[HSE06 on r2SCAN geometries] underdense amorphous InGaZnO4 of density 5.53 g/cm³, Ga atom (bonded to 4 O; 2.61 Å from the defect) at an O vacancy (charge +2; the missing O was bonded to 1 In and 2 Ga; nearest metals In at 2.1 Å, Ga at 2.6 Å, Ga at 2.6 Å, In at 3.3 Å and Zn at 3.4 Å) (remark: such values missed their lab check; a learned potential made the glass): ⁷¹Ga NMR quadrupolar coupling parameter C_Q = -20.5 MHz
[LAK on r2SCAN geometries] amorphous In-Ga-Zn-O (In:Ga:Zn = 3:2:1), Ga atom (bonded to 4 O; 3.82 Å from the defect) at an O vacancy holding one H (charge +1; as H on metal; the missing O was bonded to 3 In and 1 Ga; nearest metals Ga at 2.1 Å, In at 2.2 Å, In at 2.3 Å, In at 2.6 Å and Zn at 3.6 Å) (remark: such values missed their lab check; a learned potential made the glass): ⁷¹Ga NMR quadrupolar coupling parameter C_Q = 9.7 MHz
[LAK on r2SCAN geometries] amorphous In-Ga-Zn-O (In:Ga:Zn = 2:1:2), Ga atom (bonded to 4 O; to 5 O without the defect; 1.76 Å from the defect) at an O vacancy (charge 0; the missing O was bonded to 1 In, 1 Ga and 2 Zn; nearest metals Zn at 1.6 Å, Ga at 1.8 Å, Zn at 1.8 Å, In at 2.9 Å and Zn at 3.4 Å) (remark: such values missed their lab check; a learned potential made the glass): ⁷¹Ga NMR quadrupolar coupling parameter C_Q = 15.0 MHz
[HSE06 on r2SCAN geometries] Ga2O3 with an amorphous structure, Ga atom (bonded to 5 O at 1.86 to 2.02 Å), quenched structure 1, no defects (remark: such values missed their lab check; a learned potential made the glass): ⁷¹Ga NMR quadrupolar coupling parameter C_Q = -9.3 MHz
[DFT (r2SCAN)] amorphous In-Ga-Zn-O (In:Ga:Zn = 1:3:2), Ga atom (bonded to 4 O; 3.80 Å from the defect) at interstitial H (charge +1; as a hydroxyl; nearest metals Zn at 2.4 Å, In at 2.4 Å, Zn at 2.5 Å, Zn at 2.7 Å and Zn at 2.7 Å) (remark: such values missed their lab check; a learned potential made the glass): ⁷¹Ga NMR quadrupolar coupling parameter C_Q = 5.9 MHz, electric field gradient asymmetry parameter = 0.54
[HSE06 on r2SCAN geometries] amorphous In-Ga-Zn-O (In:Ga:Zn = 2:3:1), Ga atom (with a share of the trapped electrons; neighbours O at 1.82, 1.91 and 1.92 Å; nearest metal In at 2.69 Å; 1.37 Å from the defect) at an O vacancy (charge 0; the missing O was bonded to 1 In, 1 Ga and 1 Zn; nearest metals Ga at 1.4 Å, Zn at 2.0 Å, In at 2.0 Å, In at 3.3 Å and Zn at 3.4 Å) (remark: such values missed their lab check; a learned potential made the glass): ⁷¹Ga NMR quadrupolar coupling parameter C_Q = 27.5 MHz, electric field gradient asymmetry parameter = 0.49
[DFT (r2SCAN)] amorphous InGaO_x (In/Ga = 2/1), Ga atom (bonded to 4 O; to 5 O without the defect; 3.54 Å from the defect) at an O vacancy (charge +2; the missing O was bonded to 2 In and 1 Ga; nearest metals Ga at 1.8 Å, In at 2.5 Å, In at 2.6 Å, In at 2.9 Å and In at 3.4 Å) (remark: such values missed their lab check; a learned potential made the glass; includes a lasting rearrangement of the glass): ⁷¹Ga NMR quadrupolar coupling parameter C_Q = 18.4 MHz, electric field gradient asymmetry parameter = 0.63
[LAK on r2SCAN geometries] amorphous Ga-Zn oxide (Ga:Zn = 2:1), Ga atom (with a share of the trapped electrons; neighbours O at 1.94, 1.95 and 2.05 Å; nearest metal Zn at 2.42 Å; 4.25 Å from the defect) at interstitial H (charge -1; as a hydroxyl; nearest metals Zn at 2.6 Å, Zn at 2.6 Å, Zn at 2.6 Å, Zn at 2.7 Å and Zn at 2.7 Å) (remark: such values missed their lab check; a learned potential made the glass; metals trap two of the electrons, and in HSE06 such forms are almost never as stable as charge +1; includes a lasting rearrangement of the glass): ⁷¹Ga NMR quadrupolar coupling parameter C_Q = -27.9 MHz, electric field gradient asymmetry parameter = 0.40
[DFT (r2SCAN)] amorphous In-Ga-Zn oxide (In:Ga:Zn = 4:2:3), Ga atom (bonded to 4 O at 1.78 to 1.92 Å), defect-free, quenched sample 4 (remark: such values missed their lab check; a learned potential made the glass): ⁷¹Ga NMR quadrupolar coupling parameter C_Q = -25.3 MHz, electric field gradient asymmetry parameter = 0.56
[DFT (r2SCAN)] amorphous In-Ga-Zn-O (In:Ga:Zn = 1:3:6), Ga atom (bonded to 4 O; 2.40 Å from the defect) at interstitial H (charge -1; as H on metal; nearest metals Zn at 1.6 Å, Ga at 2.4 Å, Zn at 2.8 Å, Zn at 2.9 Å and Zn at 3.0 Å) (remark: such values missed their lab check; a learned potential made the glass; usually not the lowest form at this charge; the sign means little, as η is near 1): ⁷¹Ga NMR quadrupolar coupling parameter C_Q = -17.8 MHz, electric field gradient asymmetry parameter = 0.91
[LAK on r2SCAN geometries] amorphous In-Ga-Zn-O (In:Ga:Zn = 2:2:1), Ga atom (bonded to 5 O at 1.87 to 1.97 Å), quenched structure 6, no defects (remark: such values missed their lab check; a learned potential made the glass): ⁷¹Ga NMR quadrupolar coupling parameter C_Q = 16.4 MHz
[HSE06 on r2SCAN geometries] amorphous In-Ga-Zn-O (In:Ga:Zn = 3:1:1), Ga atom (bonded to 4 O; 3.40 Å from the defect) at an O vacancy (charge 0; the missing O was bonded to 3 In and 1 Ga; nearest metals In at 2.1 Å, In at 2.1 Å, Ga at 2.2 Å, In at 2.4 Å and In at 2.6 Å) (remark: such values missed their lab check; a learned potential made the glass; it may ionize in a larger cell): ⁷¹Ga NMR quadrupolar coupling parameter C_Q = 35.5 MHz
[HSE06 on r2SCAN geometries] amorphous In-Ga-Zn-O (In:Ga:Zn = 1:2:1), Ga atom (bonded to 5 O; to 4 O without the defect; 3.29 Å from the defect) at interstitial H (charge -1; as a hydroxyl; nearest metals In at 2.6 Å, Ga at 2.6 Å, In at 2.6 Å, Ga at 2.9 Å and Ga at 3.3 Å) (remark: such values missed their lab check; a learned potential made the glass; metals trap two of the electrons, and in HSE06 such forms are almost never as stable as charge +1; includes a lasting rearrangement of the glass): ⁷¹Ga NMR quadrupolar coupling parameter C_Q = -14.2 MHz
[HSE06 on r2SCAN geometries] amorphous InGaO_x (In/Ga = 3/1), Ga atom (bonded to 4 O; 4.00 Å from the defect) at an O vacancy (charge +2; the missing O was bonded to 4 In; nearest metals In at 2.4 Å, In at 2.5 Å, In at 2.6 Å, In at 3.1 Å and In at 3.2 Å) (remark: such values missed their lab check; a learned potential made the glass; includes a lasting rearrangement of the glass): ⁷¹Ga NMR quadrupolar coupling parameter C_Q = -13.6 MHz
[DFT (r2SCAN)] amorphous In-Ga-Zn-O (In:Ga:Zn = 1:4:1), Ga atom (bonded to 4 O; 3.35 Å from the defect) at an O vacancy holding one H (charge -1; as H on metal; the missing O was bonded to 1 In and 2 Ga; nearest metals Ga at 1.5 Å, In at 1.6 Å, Ga at 2.3 Å, Ga at 3.3 Å and Zn at 3.6 Å) (remark: such values missed their lab check; a learned potential made the glass; metals trap two of the electrons, and in HSE06 such forms are almost never as stable as charge +1; the sign means little, as η is near 1): ⁷¹Ga NMR quadrupolar coupling parameter C_Q = 14.3 MHz, electric field gradient asymmetry parameter = 0.91
[DFT (r2SCAN)] amorphous InGaO_x (In/Ga = 1/2), Ga atom (bonded to 4 O at 1.81 to 1.88 Å) (the lower in coupling of 2 such), quenched structure 1, no defects (remark: such values missed their lab check; a learned potential made the glass): ⁷¹Ga NMR quadrupolar coupling parameter C_Q = -12.7 MHz, electric field gradient asymmetry parameter = 0.59
[r2SCAN with semicore states] amorphous In-Ga-Zn-O (In:Ga:Zn = 4:1:1), Ga atom (bonded to 6 O at 1.90 to 2.11 Å), quenched structure 3, no defects (remark: such values missed their lab check; a learned potential made the glass): ⁷¹Ga NMR quadrupolar coupling parameter C_Q = -8.3 MHz
[HSE06 on r2SCAN geometries] amorphous InGaO_x (In/Ga = 1/5), Ga atom (bonded to 5 O at 1.87 to 2.07 Å), quenched structure 1, no defects (remark: such values missed their lab check; a learned potential made the glass): ⁷¹Ga NMR quadrupolar coupling parameter C_Q = 12.5 MHz
[HSE06 on r2SCAN geometries] amorphous In-Ga-Zn-O (In:Ga:Zn = 1:1:4), Ga atom (bonded to 4 O; 3.98 Å from the defect) at an O vacancy (charge +2; the missing O was bonded to 1 In, 1 Ga and 1 Zn; nearest metals In at 2.3 Å, Zn at 2.5 Å, Ga at 2.7 Å, In at 3.4 Å and In at 3.5 Å) (remark: such values missed their lab check; a learned potential made the glass): ⁷¹Ga NMR quadrupolar coupling parameter C_Q = 10.0 MHz
[HSE06 on r2SCAN geometries] amorphous In-Ga-Zn oxide (In:Ga:Zn = 2:1:1), Ga atom (bonded to 5 O; to 4 O without the defect; 2.64 Å from the defect) at interstitial H (charge -1; as a hydroxyl; nearest metals Ga at 2.5 Å, Ga at 2.6 Å, In at 2.8 Å, Ga at 3.1 Å and Ga at 3.1 Å) (remark: such values missed their lab check; a learned potential made the glass; it may ionize in a larger cell; metals trap two of the electrons, and in HSE06 such forms are almost never as stable as charge +1; includes a lasting rearrangement of the glass): ⁷¹Ga NMR quadrupolar coupling parameter C_Q = -25.9 MHz
[LAK on r2SCAN geometries] amorphous In-Ga-Zn-O (In:Ga:Zn = 5:1:3), Ga atom (bonded to 4 O and 1 H; to 4 O without the defect; 2.04 Å from the defect) at interstitial H (charge -1; as H on metal; nearest metals In at 1.8 Å, Ga at 2.0 Å, Ga at 2.6 Å, Zn at 2.8 Å and In at 3.4 Å) (remark: such values missed their lab check; a learned potential made the glass; usually not the lowest form at this charge): ⁷¹Ga NMR quadrupolar coupling parameter C_Q = 14.2 MHz